Simulation summary

| crystal | case | theory | remark | result |
|---|---|---|---|---|
| t-HfO2 (101) slab in vacuum (P42/nmc, 6 cation layers) | Miller indices referred to a 3.6 × 3.6 × 5.2 Å cell, clean surfaces, 2 Sm substituting for Hf and 1 O vacancy per 45 Å² cell, dopants in the central layers | r2SCAN+rVV10 | not checked against measurements; the doped film is only metastable | average change in bond vectors upon doping, cation layer 1 counted inward from the surface, mean over both sides 0.20 Å; average change in bond vectors upon doping, cation layer 2 counted inward from the surface, mean over both sides 0.29 Å; average change in bond vectors upon doping, cation layer 3 counted inward from the surface, mean over both sides 0.27 Å |
| a free-standing (101) film of 6 cation layers cut from tetragonal (P42/nmc) HfO2 | indexed on a 3.6 × 3.6 × 5.2 Å cell, bare, doped with 2 Y for Hf and 1 O vacancy per 45 Å² cell, dopants in the outermost cation layer | r2SCAN+rVV10 | not checked against measurements; the doped film is only metastable | dopant-induced mean bond-vector change of cation layer 1 (layers counted from the face near the dopants) 0.40 Å; dopant-induced mean bond-vector change of cation layer 2 (layers counted from the face near the dopants) 0.43 Å; dopant-induced mean bond-vector change of cation layer 3 (layers counted from the face near the dopants) 0.11 Å; dopant-induced mean bond-vector change of cation layer 4 (layers counted from the face near the dopants) 0.04 Å; dopant-induced mean bond-vector change of cation layer 5 (layers counted from the face near the dopants) 0.01 Å; dopant-induced mean bond-vector change of cation layer 6 (layers counted from the face near the dopants) 0.01 Å |
| freestanding (100)-oriented ZrO2 thin film 6 cation layers thick, cut from the ferroelectric orthorhombic Pca2_1 phase | polar axis: c, supercell: 1×2 (51 Å²), surfaces: bare, defects per supercell: 1 Ba_Zr + 1 V_O, dopant position: second cation layer | r2SCAN+rVV10 | not checked against measurements; includes a lasting rearrangement of the host | dopant-induced mean bond-vector change of cation layer 1 (layers counted from the face near the dopants) 0.65 Å; dopant-induced mean bond-vector change of cation layer 2 (layers counted from the face near the dopants) 0.61 Å; dopant-induced mean bond-vector change of cation layer 3 (layers counted from the face near the dopants) 0.17 Å; dopant-induced mean bond-vector change of cation layer 4 (layers counted from the face near the dopants) 0.04 Å; dopant-induced mean bond-vector change of cation layer 5 (layers counted from the face near the dopants) 0.02 Å; dopant-induced mean bond-vector change of cation layer 6 (layers counted from the face near the dopants) 0.01 Å |
| a free-standing (101) film of 6 cation layers cut from tetragonal (P42/nmc) ZrO2 | indexed on a 3.6 × 3.6 × 5.2 Å cell, bare, doped with 1 Hf for Zr per 45 Å² cell, dopants in the outermost cation layer | r2SCAN+rVV10 | not checked against measurements | dopant-induced mean bond-vector change of cation layer 1 (layers counted from the face near the dopants) 0.04 Å; dopant-induced mean bond-vector change of cation layer 2 (layers counted from the face near the dopants) 0.01 Å; dopant-induced mean bond-vector change of cation layer 3 (layers counted from the face near the dopants) 0.00 Å; dopant-induced mean bond-vector change of cation layer 4 (layers counted from the face near the dopants) 0.00 Å; dopant-induced mean bond-vector change of cation layer 5 (layers counted from the face near the dopants) 0.01 Å; dopant-induced mean bond-vector change of cation layer 6 (layers counted from the face near the dopants) 0.02 Å |
| freestanding (001)-oriented ZrO2 thin film 6 cation layers thick, cut from the ferroelectric orthorhombic Pca2_1 phase | cerium substituted for zirconium in the surface cation layer on the negative polar side, 1 per 53 Å² (1×2) cell, each cell with 2 OH⁻ added on the positive side and 2 H⁺ on the negative, polar axis along c | r2SCAN+rVV10 | not checked against measurements | dopant-induced mean bond-vector change of cation layer 1 (layers counted from the polarization's positive face) 0.00 Å; dopant-induced mean bond-vector change of cation layer 2 (layers counted from the polarization's positive face) 0.01 Å; dopant-induced mean bond-vector change of cation layer 3 (layers counted from the polarization's positive face) 0.02 Å; dopant-induced mean bond-vector change of cation layer 4 (layers counted from the polarization's positive face) 0.05 Å; dopant-induced mean bond-vector change of cation layer 5 (layers counted from the polarization's positive face) 0.21 Å; dopant-induced mean bond-vector change of cation layer 6 (layers counted from the polarization's positive face) 0.33 Å |
| freestanding (100)-oriented Hf0.5Zr0.5O2 thin film 6 cation layers thick, cut from the ferroelectric orthorhombic Pca2_1 phase | polar axis c, Hf and Zr in alternate planes, 1×2 cell, bare, doped with 1 Ce for Hf per 51 Å² cell, dopants in the middle layers | r2SCAN+rVV10 | not checked against measurements | mean bond-vector displacement upon doping in cation plane 1, counted from the undoped film's higher-vacuum-level face 0.01 Å; mean bond-vector displacement upon doping in cation plane 2, counted from the undoped film's higher-vacuum-level face 0.01 Å; mean bond-vector displacement upon doping in cation plane 3, counted from the undoped film's higher-vacuum-level face 0.04 Å; mean bond-vector displacement upon doping in cation plane 4, counted from the undoped film's higher-vacuum-level face 0.09 Å; mean bond-vector displacement upon doping in cation plane 5, counted from the undoped film's higher-vacuum-level face 0.06 Å; mean bond-vector displacement upon doping in cation plane 6, counted from the undoped film's higher-vacuum-level face 0.02 Å |
| isolated slab with 6 metal-atom layers built from bulk P21/c ZrO2 in the (001) orientation | p(2×1), clean surfaces, 2 substitutional N at O sites with 1 O vacancy per 54 Å² cell, dopants in the second cation layer from the surface | r2SCAN+rVV10 | not checked against measurements; includes a move of the O vacancy to the surface | dopant-induced mean bond-vector change of cation layer 1 (layers counted from the face near the dopants) 0.42 Å; dopant-induced mean bond-vector change of cation layer 2 (layers counted from the face near the dopants) 0.24 Å; dopant-induced mean bond-vector change of cation layer 3 (layers counted from the face near the dopants) 0.07 Å; dopant-induced mean bond-vector change of cation layer 4 (layers counted from the face near the dopants) 0.03 Å; dopant-induced mean bond-vector change of cation layer 5 (layers counted from the face near the dopants) 0.02 Å; dopant-induced mean bond-vector change of cation layer 6 (layers counted from the face near the dopants) 0.01 Å |
| free-standing β-Ga2O3 (100) slab (C2/m phase) with 6 cation layers | indexed on a 12.2 × 3.0 × 5.8 Å cell, 2×1 cell, bare, doped with 1 Si for Ga and 1 N for O per 35 Å² cell, dopants in the middle layers | r2SCAN+rVV10 | not checked against measurements | average change in bond vectors upon doping, cation layer 1 counted inward from the surface, mean over both sides 0.01 Å; average change in bond vectors upon doping, cation layer 2 counted inward from the surface, mean over both sides 0.03 Å; average change in bond vectors upon doping, cation layer 3 counted inward from the surface, mean over both sides 0.09 Å |